Simulation summary

(100)-oriented YTiGe surface (space group No. 129), 10.0-Å-thick slab | revPBE | near-Fermi-level density of states (DOS, window half-width ≈ 0.2 eV): 1.270 states/eV per atom
(110)-oriented MnAl surface (space group No. 123), 3.9-Å-thick slab | DFT-LDA (remark: doubtful) | near-Fermi-level density of states (DOS, window half-width ≈ 0.2 eV): 1.303 states/eV per atom | spin polarization ratio near the Fermi energy: -49.57 %
(111)-oriented Mn surface (space group No. 225), 14.0-Å-thick slab | DFT-LDA (remark: doubtful) | near-Fermi-level density of states (DOS, window half-width ≈ 0.2 eV): 1.262 states/eV per atom
(0001)-oriented LiAg2 surface (space group No. 164), 13.7-Å-thick slab | DFT (PBE) | near-Fermi-level density of states (DOS, window half-width ≈ 0.2 eV): 0.298 states/eV per atom
Hf3CN2 (space group No. 164) | DFT (PBEsol) | near-Fermi-level density of states (DOS, window half-width ≈ 0.2 eV): 0.264 states/eV per atom
ThSb, (001)-cut slab, approximately 13 Å thick, with Sn on the outermost Sb sites | DFT (PBEsol) | near-Fermi-level density of states (DOS, window half-width ≈ 0.2 eV): 0.740 states/eV per atom
(110)-oriented CrSi2 surface (space group No. 139), 8.7-Å-thick slab | r2SCAN meta-GGA (remark: doubtful) | near-Fermi-level density of states (DOS, window half-width ≈ 0.2 eV): 0.630 states/eV per atom
(100)-oriented Ni2GaSb surface (space group No. 31), 5.5-Å-thick slab | DFT (PBEsol) | near-Fermi-level density of states (DOS, window half-width ≈ 0.2 eV): 0.649 states/eV per atom